* baddeleyite-type HfO<sub>2</sub>, Zr<sub>Hf</sub>-Ta<sub>Hf</sub> pair, charge -1, spin 1, about C1 symmetry, nucleus: Zr with 7 O at 2.06 to 2.29 Å, part of the defect, 3.33 Å from the atom with the most spin: DD-PBE0 on HSE06 geometries N↑ − N↓ in the atom's Voronoi cell 0.066 electrons
* 4H-SiC, Pt<sub>i</sub> center, 4H polytype, charge -1, spin 1/2, about C1 symmetry, nucleus: Si with 4 C at 1.79 to 1.90 Å, 2.75 Å from the atom with the most spin: PBEsol on HSE06 geometries N↑ − N↓ in the atom's Voronoi cell 0.041 electrons